DFT results

r2SCAN predicts that Ti7S12 [P-1] has a mean atoms-in-molecules (AIM) charge on Ti of 1.78 e and a mean atoms-in-molecules (AIM) charge on S of -1.04 e.
r2SCAN+rVV10 gives orthorhombic Ta3WTe2S6 [Imm2] a mean atoms-in-molecules (AIM) charge on Ta of 1.63 e, a mean atoms-in-molecules (AIM) charge on W of 1.46 e, a mean atoms-in-molecules (AIM) charge on Te of -0.40 e and a mean atoms-in-molecules (AIM) charge on S of -0.92 e.